Calculated properties

- thermal ALD of CuAl on Al/Cu-terminated η2-CuAl(001) (axes b < c < a) from Cu(acac)2, then AlI3, then H2, doses: 10 Pa for 2 s then 100 Pa for 10 s then 100 Pa for 10 s, with 5 s purges, acac: acetylacetonate: a mean-field microkinetic model on rev-vdW-DF2 (worse than guessing on published processes) (remark: this model missed its lab check; growth from the precursor alone may be false; the precursor already loosens a ligand as it lands; the model has no sink for the precursor's carbon, so any that stays limits growth; saturation is unsure, as dense layers rebuild the surface; no growth of CuAl; that may be false, as this functional puts deposition too far uphill) net Al loading per cycle at T = 400 °C 0.00 atoms/nm², net Cu loading per cycle at T = 400 °C 0.00 atoms/nm²
- gaseous MoCl5(hmds)⁻, doublet, anion of: (bis(trimethylsilyl)amido)pentachloromolybdenum: ωB97X-D3(BJ) shortest distance from the central molybdenum atom to a ligand chlorine atom 2.329 Å, max. central atom-ligand distance d(Mo-Cl) 2.419 Å, r(Mo-N) 1.895 Å, smallest Cl–Mo–Cl valence angle 83 °, largest Cl–Mo–Cl bond angle 174 °, smallest Cl–Mo–N valence angle 86 °
- Si-substituted cubic BN (F-43m) ([Si] = 5.3×10²¹ cm⁻³, 6.25% of B sites), periodic array of neutral dopants, at the undoped r2SCAN lattice: r2SCAN (remark: not checked against measurements) direction-averaged linear strain of the lattice at zero stress 1.296 %, (Δa/a)/N_dopant 2.44 Å³, calculated ΔEg from dopant-induced strain only -0.051 eV
- amorphous 10:1:1 indium-gallium-zinc oxide, O atom (bonded to 4 In; 2.84 Å from the defect) at interstitial H (charge -1; as a hydroxyl; nearest metals In at 2.6 Å, In at 2.6 Å, In at 2.8 Å, In at 2.9 Å and Zn at 2.9 Å): LAK on r²SCAN geometries (remark: such values missed their lab check; a learned potential made the glass; metals trap two of the electrons, and in HSE06 such forms are almost never as stable as charge +1; includes a lasting rearrangement of the glass) electric quadrupole coupling constant C_Q of the O-17 nucleus 2.07 MHz
- 4H-carborundum in No. 186, nearest-neighbor S_C–Nᵢ pair, on the hexagonal site of C, net spin 1 μB at charge 0 and 0 μB at charge -1, in a metastable form at charge 0: DD-r²SCAN (remark: one charge is never the lowest (negative U); such barriers missed their lab check, and real ones can be far lower) classical barrier to electron trapping by the defect in charge state 0, from configuration-coordinate curves 0.46 eV, Marcus barrier for electron capture in charge state 0 0.60 eV, hole capture barrier from Marcus theory (initial charge state -1) 0.41 eV
- zinc-blende InP in F-43m, Se on P's site next to a vacancy of P, charge +1, spin 1/2, about C1 symmetry, nucleus: In with 3 P at 2.56 to 2.62 Å and 1 In at 3.29 Å, 4.1 Å from the atom with the most spin: PBEsol on HSE06 geometries (remark: this charge is never the stable one; the isotropic part lacks core polarization) ¹¹⁵In isotropic hyperfine constant 1210 MHz, ¹¹⁵In dipolar hyperfine coupling T (A∥ = A_iso + 2T) 41.2 MHz
- rutile GeO2 in P42/mnm, Si on O's site: r2SCAN Bader charge of the Si atom in charge state +6 3.33 e, Bader charge of the Si atom in charge state +4 2.10 e
- single Ag adatom on 1.5% biaxially tensile-strained Mo(110): PBEsol (remark: not checked against measurements) hopping diffusion barrier E_hop along the lowest-barrier direction 0.196 eV